DFT-r2SCAN gives phosphorus-doped 4H-SiC (P6_3mc) containing 1.3×10²¹ cm⁻³ of substitutional P_Si (2.78% of that sublattice) (periodic array of neutral dopants, site beside 4 C (quasi-cubic), at the undoped r2SCAN lattice, site symmetry 3m) (remark: not checked against measurements; another form is close in energy, and other methods may prefer it) a mean nearest-neighbor distance of P of 1.825 Å, a shortest nearest-neighbor distance of P of 1.823 Å, a longest nearest-neighbor distance of P of 1.826 Å, a displacement of P from the lattice site of 0.00 Å, a mean nearest-neighbor distance of the replaced atom in the undoped host of 1.885 Å and a mean linear lattice strain if the cell were freed of -0.083 %.
DFT-r2SCAN predicts that SiGe (F-43m) with P on 1.56% of the Ge sites (3.7×10²⁰ cm⁻³) (ordered alloy, periodic array of neutral dopants, at the undoped r2SCAN lattice, site symmetry -43m) (remark: not checked against measurements) has a mean nearest-neighbor distance of P of 2.360 Å, a displacement of P from the lattice site of 0.00 Å and a mean nearest-neighbor distance of the replaced atom in the undoped host of 2.402 Å.